1. PdPt2SbTe (P21/m), at the lattice parameters of PdPt2AsTe: GGA-PBEsol calculated Eg 0.00 eV
2. Nb-Pt compound NbPt3 (P21/m), at 5 gigapascals: HSE calculated Eg 0.00 eV
3. Cd3Sn3S4Se2 (C2/m): HSE calculated Eg 0.60 eV
4. Cd-Cu compound Cd6Cu (R-3): DFT-LDA calculated Eg 0.00 eV
5. W2MoSe6 (P-6m2), -1.5% biaxial strain in the (0001) plane: HSE06+D3 calculated Eg 1.60 eV
6. Cu5Au5Sn2 (P2), at 10 GPa: HSE calculated Eg 0.00 eV
7. Pb2HfO4 (I4/mmm): GGA-PBEsol calculated Eg 1.79 eV
8. C2H6Cd (P21/c): rVV10 calculated Eg 3.45 eV